First-principles data

- Cu2BeSnTe4 (space group I-4): r²SCAN ρ 5.87 g cm⁻³, ΔE vs. competing phases 14 meV atom⁻¹, energy of cohesion 3.23 eV per atom
- CdZnS2 (space group P-4m2): r²SCAN ρ 4.51 g cm⁻³, ΔE vs. competing phases 19 meV atom⁻¹, energy of cohesion 2.98 eV per atom
- CoIn (space group P6/mmm, No. 191): r²SCAN ρ 8.13 g cm⁻³, ΔE vs. competing phases 25 meV atom⁻¹, energy of cohesion 3.55 eV per atom, DOS at the Fermi level 0.53 per eV per atom
- Bi2O2(C4O4) (space group C2/m): rev-vdW-DF2 ρ 5.96 g cm⁻³, ΔE vs. competing phases 290 meV atom⁻¹
- Ti7Sn3O20 (space group Cmmm): r²SCAN ρ 5.13 g cm⁻³, ΔE vs. competing phases 37 meV atom⁻¹, energy of cohesion 6.14 eV per atom
- Th3OsTe2 (space group Cmcm, No. 63), without spin polarization: HSE06 ρ 10.29 g cm⁻³
- Zr2Pd2In (space group P4/mbm, No. 127): r²SCAN ρ 8.77 g cm⁻³, ΔE vs. competing phases 9 meV atom⁻¹, energy of cohesion 5.11 eV per atom, DOS at the Fermi level 0.54 per eV per atom
- LaCeN2 (space group R-3m, No. 166): r²SCAN ρ 7.35 g cm⁻³, ΔE vs. competing phases -4 meV atom⁻¹, energy of cohesion 5.99 eV per atom, DOS at the Fermi level 0.57 per eV per atom
- LiSr3RuO6 (space group R-3c, No. 167): r²SCAN ρ 5.21 g cm⁻³, ΔE vs. competing phases -64 meV atom⁻¹, energy of cohesion 5.22 eV per atom
- Sc2GeO5 (space group C2/c, No. 15): r2SCAN+rVV10 ρ 4.00 g cm⁻³, ΔE vs. competing phases 15 meV atom⁻¹, energy of cohesion 6.51 eV per atom
- YCu3Te3 (space group R-3, No. 148): r²SCAN ρ 6.58 g cm⁻³, ΔE vs. competing phases 45 meV atom⁻¹, energy of cohesion 3.84 eV per atom [lab value: YCu3Te3 (trigonal, P-3): density = 6.3 g/cm³ (X-ray)]
- CaCu4P2 (space group P42/mnm): r²SCAN ρ 5.96 g cm⁻³, ΔE vs. competing phases -24 meV atom⁻¹, energy of cohesion 4.00 eV per atom, DOS at the Fermi level 0.17 per eV per atom
- NaSn2P2 (space group R-3m, No. 166): r2SCAN+rVV10 ρ 4.53 g cm⁻³, ΔE vs. competing phases -29 meV atom⁻¹, energy of cohesion 3.33 eV per atom, DOS at the Fermi level 0.27 per eV per atom
- MoCr7 (space group R-3m, No. 166): r²SCAN ρ 7.16 g cm⁻³, ΔE vs. competing phases 57 meV atom⁻¹, energy of cohesion 3.70 eV per atom, DOS at the Fermi level 0.15 per eV per atom
- Hf3PtN (space group Cmcm, No. 63): r²SCAN ρ 15.00 g cm⁻³, ΔE vs. competing phases -13 meV atom⁻¹, energy of cohesion 7.28 eV per atom, DOS at the Fermi level 0.43 per eV per atom
- L21 Ni2TaGa: r²SCAN ρ 11.77 g cm⁻³, ΔE vs. competing phases 37 meV atom⁻¹, energy of cohesion 5.39 eV per atom, DOS at the Fermi level 0.48 per eV per atom
- PdSeS (space group P2_12_12_1, No. 19): r2SCAN+rVV10 ρ 5.85 g cm⁻³, ΔE vs. competing phases 14 meV atom⁻¹, energy of cohesion 3.71 eV per atom
- calcite-type ScBO3 (space group R-3c): r²SCAN ρ 3.44 g cm⁻³, ΔE vs. competing phases -24 meV atom⁻¹, energy of cohesion 7.00 eV per atom [lab value: density = 3.45 g/cm³ (calcite type)]
- BeGeSb2 (space group I-42d, No. 122): r2SCAN+rVV10 ρ 5.37 g cm⁻³, ΔE vs. competing phases 16 meV atom⁻¹, energy of cohesion 3.36 eV per atom
- Cr3AlC2 (space group P-6m2, No. 187), without spin polarization: r²SCAN ρ 5.67 g cm⁻³, energy of cohesion 4.81 eV per atom, DOS at the Fermi level 1.107 per eV per atom
- wurtz-kesterite Li2ZnGeSe4: r²SCAN ρ 4.14 g cm⁻³, ΔE vs. competing phases -19 meV atom⁻¹, energy of cohesion 3.24 eV per atom [lab value: density = 4.193 g/cm³ (monoclinic, calculated from X-ray cell)]
- Ag2CdSiS4 (space group Pc, No. 7): r2SCAN+rVV10 ρ 4.58 g cm⁻³, ΔE vs. competing phases -10 meV atom⁻¹, energy of cohesion 3.65 eV per atom
- Hf2AlSi2 (space group P4/mbm, No. 127): r²SCAN ρ 8.80 g cm⁻³, ΔE vs. competing phases 115 meV atom⁻¹, energy of cohesion 5.70 eV per atom, DOS at the Fermi level 0.62 per eV per atom
- Ni2GaAl2 (space group P-3m1, No. 164): r²SCAN ρ 5.91 g cm⁻³, ΔE vs. competing phases 10 meV atom⁻¹, energy of cohesion 4.43 eV per atom, DOS at the Fermi level 0.25 per eV per atom
- Sc2Ti2N3 (space group C2/m, No. 12): r²SCAN ρ 4.54 g cm⁻³, ΔE vs. competing phases 94 meV atom⁻¹, energy of cohesion 6.32 eV per atom, DOS at the Fermi level 0.42 per eV per atom
- AlSiO3 (space group P-31m, No. 162): r²SCAN ρ 3.19 g cm⁻³, ΔE vs. competing phases 82 meV atom⁻¹, energy of cohesion 6.29 eV per atom
- LiHg2GaS4 (space group I-42m): r²SCAN ρ 5.49 g cm⁻³, ΔE vs. competing phases 21 meV atom⁻¹, energy of cohesion 2.84 eV per atom
- Sc2S3 (space group Fddd, No. 70): r2SCAN+rVV10 ρ 2.94 g cm⁻³, ΔE vs. competing phases -112 meV atom⁻¹, energy of cohesion 5.75 eV per atom [lab value: density = 2.96 g/cm³ (orthorhombic, powder, x-ray diffraction), cohesive energy = 5.71 eV per atom (heats of formation)]
- Zr3Ga5 (space group Cmcm, No. 63): r²SCAN ρ 7.28 g cm⁻³, ΔE vs. competing phases -4 meV atom⁻¹, energy of cohesion 4.58 eV per atom, DOS at the Fermi level 0.34 per eV per atom
- imiterite (Ag2HgS2) (space group P21/c): r²SCAN ρ 7.69 g cm⁻³, ΔE vs. competing phases 13 meV atom⁻¹, energy of cohesion 2.57 eV per atom [lab value: density = 7.85 g/cm³ (imiterite)]
- Bi6ZrO12 (space group R-3, No. 148): HSE06 ρ 8.75 g cm⁻³, ΔE vs. competing phases 124 meV atom⁻¹
- MnZn8 (space group I4/mmm, No. 139): r²SCAN ρ 7.58 g cm⁻³, ΔE vs. competing phases 24 meV atom⁻¹, energy of cohesion 1.69 eV per atom, DOS at the Fermi level 0.29 per eV per atom